## tetragonal SrTiO<sub>3</sub> (I4/mcm), Ir dopant on a Ti site, charge 0, spin 1/2, about C1 symmetry, nucleus: Sr with 12 O at 2.65 to 2.87 Å, 3.38 Å from the atom with the most spin
HSE06 hybrid DFT results
remark: some of the distortion may be the host's own; the isotropic part lacks core polarization
⁸⁷Sr principal hyperfine coupling constant of smallest magnitude: -0.14 MHz
⁸⁷Sr principal hyperfine coupling constant of intermediate magnitude: -0.24 MHz
⁸⁷Sr A-tensor principal value A<sub>3</sub> (ordered by increasing magnitude): -0.60 MHz